Computed values

AuIrPdTi (I-4m2) / DFT-r2SCAN / formation energy from the elements -0.50 eV/atom
ScCuS2 (P-421m) / optB88-vdW / formation energy from the elements -1.54 eV/atom
GaRh2Pt (Cmmm) / RPA@r²SCAN / formation energy from the elements -0.38 eV/atom
ScAu2Zn (Fm-3m) / TM / formation energy from the elements -0.55 eV/atom